{"compound": "YOF", "space_group": "Pca21", "method": "HSE", "total magnetic moment per atom [μB per atom]": 0.00}
{"compound": "rhombohedral yttrium vanadium rhenium nitride Y2VReN6", "space_group": "R3", "method": "r²SCAN", "total magnetic moment per atom [μB per atom]": 0.00}
{"compound": "Mn2Fe3Ti3O12", "space_group": "P1", "method": "r2SCAN+U", "total magnetic moment per atom [μB per atom]": 0.70}
{"compound": "tetragonal lithium vanadium nitride Li7VN4", "space_group": "P42/nmc", "method": "r²SCAN", "total magnetic moment per atom [μB per atom]": 0.00}
{"compound": "monoclinic BaCO2F2", "space_group": "C2/m", "method": "r²SCAN", "total magnetic moment per atom [μB per atom]": 0.00}
{"compound": "rhombohedral intermetallic TbRhPd3Cd3", "space_group": "R-3m", "method": "r²SCAN", "remark": "4f moments left out", "total magnetic moment per atom [μB per atom]": 0.00}
{"compound": "triclinic CuCd2(PO4)2", "space_group": "P-1", "method": "r²SCAN", "total magnetic moment per atom [μB per atom]": 0.00}
{"compound": "orthorhombic tantalum niobium tungsten boride Ta3NbWB5", "space_group": "Amm2", "method": "GGA-PBE", "total magnetic moment per atom [μB per atom]": 0.00}
{"compound": "cubic barium chromium oxide BaCr2O4", "space_group": "Fd-3m", "method": "GGA-PBE", "total magnetic moment per atom [μB per atom]": 0.86}
{"compound": "monoclinic iron oxide Fe3O5", "space_group": "C2/c", "method": "r²SCAN", "total magnetic moment per atom [μB per atom]": 0.00}
{"compound": "tetragonal thallium copper selenide TlCu4Se3", "space_group": "P4/mmm", "method": "r2SCAN+rVV10", "total magnetic moment per atom [μB per atom]": 0.00}
{"compound": "triclinic lithium nickel iron oxide Li4Ni3Fe4O11", "space_group": "P1", "method": "r2SCAN+U", "total magnetic moment per atom [μB per atom]": 0.00}
{"compound": "monoclinic ScP3O9", "space_group": "Cc", "method": "r2SCAN+rVV10", "total magnetic moment per atom [μB per atom]": 0.00}
{"compound": "trigonal lithium copper sulfide Li4Cu7S7", "space_group": "P3m1", "method": "r²SCAN", "total magnetic moment per atom [μB per atom]": 0.00}
{"compound": "trigonal strontium samarium oxide Sr5Sm2O8", "space_group": "P-3m1", "method": "r²SCAN", "remark": "4f moments left out", "total magnetic moment per atom [μB per atom]": 0.00}
{"compound": "La2Ni5B4", "space_group": "C2/m", "method": "GGA-PBE", "total magnetic moment per atom [μB per atom]": 0.00}
{"compound": "trigonal magnesium gold bromide MgAuBr", "space_group": "P-3m1", "method": "r2SCAN+rVV10", "total magnetic moment per atom [μB per atom]": 0.00}
{"compound": "LiCu2CoO4", "space_group": "P2/m", "method": "r2SCAN+U", "total magnetic moment per atom [μB per atom]": 0.21}
{"compound": "tetragonal intermetallic LaNi4Sn2", "space_group": "I4/mcm", "method": "GGA-PBE", "total magnetic moment per atom [μB per atom]": 0.00}
{"compound": "cubic lithium ruthenium silicide LiRu2Si", "space_group": "Fm-3m", "method": "GGA-PBE", "total magnetic moment per atom [μB per atom]": 0.00}
{"compound": "orthorhombic copper palladium oxide Cu2PdO3", "space_group": "Ama2", "method": "r²SCAN", "total magnetic moment per atom [μB per atom]": 0.00}
{"compound": "ScSiTe3", "space_group": "R-3", "method": "vdW-DF3-opt2", "total magnetic moment per atom [μB per atom]": 0.00}
{"compound": "Sr2Cu3O5", "space_group": "Cmmm", "method": "r2SCAN+rVV10", "total magnetic moment per atom [μB per atom]": 0.00}
{"compound": "Y2WO6", "space_group": "C2/m", "method": "r²SCAN", "total magnetic moment per atom [μB per atom]": 0.00}
{"compound": "orthorhombic silver manganese fluoride AgMnF3", "space_group": "Cmcm", "method": "r2SCAN+U", "total magnetic moment per atom [μB per atom]": 0.00}
{"compound": "Rb2SeCl6", "space_group": "Fm-3m", "method": "GGA-PBE", "total magnetic moment per atom [μB per atom]": 0.00}
{"compound": "FeCrVO7", "space_group": "Cc", "method": "r2SCAN+U", "total magnetic moment per atom [μB per atom]": 0.00}
{"compound": "cubic lithium beryllium hydride Li3BeH5", "space_group": "P-43m", "method": "r²SCAN", "total magnetic moment per atom [μB per atom]": 0.00}
{"compound": "CaYScO4", "space_group": "Imma", "method": "GGA-PBE", "total magnetic moment per atom [μB per atom]": 0.00}
{"compound": "hexagonal indium bromide InBr3", "space_group": "P63/mmc", "method": "HSE06+D3", "total magnetic moment per atom [μB per atom]": 0.00}
{"compound": "trigonal magnesium bismuth iodide Mg2BiI", "space_group": "P-3m1", "method": "r2SCAN+rVV10", "total magnetic moment per atom [μB per atom]": 0.00}
{"compound": "Ca2YH7", "space_group": "Imm2", "method": "r²SCAN", "total magnetic moment per atom [μB per atom]": 0.00}